Simulation summary

Task: estimate the PET-OMat-S (machine-learned potential) result for the H$_{\mathrm{i}}^{×}$ defect in trigonal Se in P3$_{1}$21, #152 (27-site supercell, all Δμ = 0 relative to the elemental phases) (remark: doubtful: it relaxed to a cell whose proportions differ from the given one's by over 8%).
Answer: energy of formation 0.8 eV

Q: What does DFT (PBEsol) give for NaLiN2O6 in R-3?
A: The mean high-frequency relative permittivity is 2.491, the orientationally averaged refractive index in the long-wavelength limit is 1.578 and the optical anisotropy Δn (n$_{e}$ − n$_{o}$) is -0.260.

Task: estimate the MACE-MPA-0 (machine-learned potential) result for tetragonal ordered PbZr$_{0.5}$Ti$_{0.5}$O$_{3}$ in P4mm, #99.
Answer: volume per atom 15 Å³ per atom

Q: What does DFT (PBEsol) give for the trigonal C$_{4}$Si$_{3}$Ti (11$\bar{2}$0) surface in P3m1, #156 (4.7 Å thin film)?
A: The average nearest-neighbor distance ⟨d$_{NN}$⟩ is 1.840 Å, the z$_{max}$ − z$_{min}$ of the slab's atomic positions is 3.479 Å and the shortest interatomic distance d$_{min}$ is 1.780 Å.

Task: estimate the r2SCAN meta-GGA result for rhombohedral CdMg$_{2}$O$_{3}$ in R3, #146 (remark: doubtful).
Answer: directionally averaged hole effective mass (harmonic mean) 1.042 m0

Task: estimate the DFT-LDA result for zinc-blende SiGe in F-43m.
Answer: isotropic shear modulus μ (Hill approximation) 57.66 GPa, VRH Young's modulus 139.8 GPa, mixing enthalpy (reference states: Si and Ge, both in space group Fd$\bar{3}$m) 15.69 meV/atom, Poisson's ratio from the Hill-averaged bulk and shear moduli 0.212, polycrystalline longitudinal sound velocity 6.323 km/s and v$_{t}$ (polycrystal) 3.821 km/s

Q: What does MACE-MPA-0 (machine-learned potential) give for monoclinic ordered Sn$_{0.2}$Si$_{0.3}$Ge$_{0.5}$ in C2, #5?
A: The volume per atom is 24 Å³ per atom.

Task: estimate the DFT (PBE) result for the (100) surface of Na3BiO4 in I-42m (13.1 Å film).
Answer: ionization potential (IP) 5.9 eV

Q: What does DFT (PBEsol) give for the tetragonal AsNb (110) surface in I4$_{1}$md, #109 (6.1 Å thin film)?
A: The surface energy σ is 2.1 J/m2.

Q: What does DFT (PBEsol) give for B31 GeRh?
A: The DOS near E$_{F}$ (about ±0.2 eV) is 0.473 states/eV per atom.

Q: What does DFT (PBEsol) give for rhombohedral BiLi$_{2}$NbO$_{6}$ in R$\bar{3}$, #148?
A: The softest optical mode frequency at q = 0 (negative if unstable) is 126.8 cm-1.

Q: What does DFT (PBEsol) give for the (111) surface of L12 Ni3Fe in Pm-3m (4.1 Å film)?
A: The DOS near E$_{F}$ (about ±0.2 eV) is 1.236 states/eV per atom, the degree of spin polarisation around E$_{F}$ is -66.90 % and the largest atomic spin magnetic moment is 2.909 μB.